DFT results

| compound | space group | theory | remark | ΔH_mix relative to Rh4Pd (Immm) and Ni4Pd (Immm) [meV/atom] |
|---|---|---|---|---|
| NiRh7Pd2 | C2 | r2SCAN+rVV10 | doubtful: it includes the strain energy of another functional's geometry | 17.23 |